Simulation summary

Mo3RbF6 (#12) / r2SCAN+U / highest magnetic moment on any atom: 2.08 Bohr magnetons / Js: 0.00 T / magnetic energy difference ΔE = E_other − EFM (lowest-energy other order): -200 meV per magnetic atom
YTiGe (P4/nmm) / r2SCAN / highest magnetic moment on any atom: 0.75 Bohr magnetons / Js: 0.09 T / magnitude of the spin polarisation P at the Fermi energy: 35 % / magnetic energy difference ΔE = E_other − EFM (lowest-energy other order): 34 meV per magnetic atom
Y2CoTiO6 (P21/c) / r2SCAN+U / highest magnetic moment on any atom: 2.60 Bohr magnetons / magnetic energy difference ΔE = E_other − EFM (lowest-energy other order): -2.8 meV per magnetic atom
RhFe3 (#225) / PBE / highest magnetic moment on any atom: 2.91 Bohr magnetons / Js: 2.12 T / magnitude of the spin polarisation P at the Fermi energy: 26 % / magnetic energy difference ΔE = E_other − EFM (lowest-energy other order): 103 meV per magnetic atom; vs measured: Fe0.75Rh0.25 (alloy): saturation moment per atom 2.39 μB (0 K)
VNbF6 (#148) / r2SCAN+U / highest magnetic moment on any atom: 2.16 Bohr magnetons / Js: 0.31 T / magnetic energy difference ΔE = E_other − EFM (lowest-energy other order): 1 meV per magnetic atom
FeLaSrO4 (#123) / r2SCAN+U / highest magnetic moment on any atom: 3.84 Bohr magnetons / Js: 0.00 T / magnetic energy difference ΔE = E_other − EFM (lowest-energy other order): -302 meV per magnetic atom; vs measured: FeLaSrO4 (K2NiF4 type, I4/mmm): ordered moment 4.96 μB (single crystal, for Fe)
Rh4GdB4 (#137) / r2SCAN / highest magnetic moment on any atom: 7.03 Bohr magnetons / Js: 0.80 T / magnitude of the spin polarisation P at the Fermi energy: 1 % / magnetic energy difference ΔE = E_other − EFM (lowest-energy other order): 1 meV per magnetic atom
YGdO3 (#156) / r2SCAN / highest magnetic moment on any atom: 6.83 Bohr magnetons / Js: 0.00 T / magnetic energy difference ΔE = E_other − EFM (lowest-energy other order): -3 meV per magnetic atom